Calculated properties

initially clean (10-10) surface of GaN after 3.0 N per nm² have each been replaced by 3 Cl, simulation cell with a 0.99 nm² cross-section parallel to the surface
functional: r²SCAN+rVV10
remark: a rebuilt layer, which a real surface needn't reach
highest occupied energy level in the top half of the slab with respect to vacuum: -6.27 eV
conduction band minimum of the slab's upper half relative to vacuum: -3.75 eV

initially clean amorphous InGaZnO4 after adsorption of 7.7 HF/nm², simulation cell with a 1.16 nm² cross-section parallel to the surface
functional: HSE06//r²SCAN+rVV10
remark: a rebuilt layer, which a real surface needn't reach; one patch of a glass that a learned potential made
highest occupied energy level in the top half of the slab with respect to vacuum: -8.00 eV
conduction band minimum of the slab's upper half relative to vacuum: -3.73 eV